Calculated properties

Within perturbation theory (r2SCAN), orthorhombic CBTSe (space group Ama2) is found to have a clamped-ion permittivity ε_∞ used for AMSET transport calculations of 8.7.
tetragonal SrGe2As2 (space group P42mc) (temperature: 300, bands: hse06, carriers: holes, doping: 19) was studied in perturbation theory (r2SCAN), where its clamped-ion permittivity ε_∞ used for AMSET transport calculations equals 12.1.
Within perturbation theory (r2SCAN), hexagonal beryllium telluride (space group P63mc) is found to have a clamped-ion permittivity ε_∞ used for AMSET transport calculations of 6.9.
Within perturbation theory (r2SCAN+U), monoclinic Hg2Ni3O8 (space group C2/m) (temperature: 900, bands: hse06, carriers: electrons, doping: 19) is found to have a clamped-ion permittivity ε_∞ used for AMSET transport calculations of 10.5.